Computed values

crystal & symmetry & case & theory & remark & result \\
\hline
ordered Mg0.5Zn0.5Te & P3m1 & under biaxial strain of +2.4% in the (0001) plane, other dimensions fixed & GLLB-SC & - & electron effective mass 0.15 m_e \\
Ni2In3 & P-3m1 & under biaxial strain of +2% in the (0001) plane, other dimensions fixed & DFT-PBE & doubtful & energy relative to the unstrained cell 9.448 meV/atom \\
cubic CsPbBr3 & - & - & DFT-PBEsol & without LO-TO splitting & highest zone-center phonon 92 cm-1 \\
BiSb5Te9 & - & free-standing 2D crystal, uniaxial strain of +2% in the sheet plane, transverse to the shortest primitive vector & HSE06@PBE & - & computed smallest direct gap 1.224 eV \\
CoPt2NiSi4 & Pm & - & DFT (r2SCAN) & - & density of states within about 0.2 eV of the Fermi level 0.243 states/eV per atom \\
ordered In0.5Ga0.5S & P-6m2 & - & r2SCAN+D3(BJ) & - & bulk modulus 34 GPa \\
Zr2TiSiO8 & I-4m2 & - & rigid-ion Morse (force field) & - & bulk modulus 231 GPa \\
HfSnS2Se2 & P3m1 & -2.25% uniaxial strain parallel to [11-20] & hybrid DFT (HSE06) & - & computed smallest direct gap 2.046 eV \\